indium zinc oxide (amorphous, 1 In per 3 Zn), Zn atom (neighbours O at 1.89, 1.99 and 2.00 Å; H at 1.71 Å; nearest metal Zn at 2.72 Å; 1.71 Å from the defect) at an O vacancy holding one H (charge -1; as H on metal; the missing O was bonded to 1 In and 3 Zn; nearest metals Zn at 2.0 Å, Zn at 2.1 Å, Zn at 2.4 Å, In at 2.5 Å and Zn at 3.1 Å)
functional: HSE06 on r2SCAN geometries
remark: such values missed their lab check; a learned potential made the glass; it may ionize in a larger cell; metals trap two of the electrons, and in HSE06 such forms are almost never as stable as charge +1; includes a lasting rearrangement of the glass
⁶⁷Zn quadrupole coupling C_Q (eQV_zz/h): 17.2 MHz
ηQ: 0.73

Mo(110) bearing 0.9 terrace Cl per nm², etch step *Mo + *Cl → MoCl(g) (the Mo is an adatom, and takes Cl from the terrace), 1.12 nm² cell
functional: r2SCAN+rVV10
ΔZPE‡: -0.01 eV

gaseous RhFCl, name: chlorofluororhodium
functional: ωB97M-V without VV10//ωB97X-D3(BJ)
remark: not checked against measurements
α_iso (static, electronic): 7.00 Å^3

formation of the ScCl2(AsH3)⁺/Cl⁻ ion pair in electron collisions with free ScCl3(AsH3) molecules
functional: PBE0-D3(BJ)//ωB97X-D3(BJ)
remark: not checked against measurements
thermochemical onset at 0 K: 7.96 eV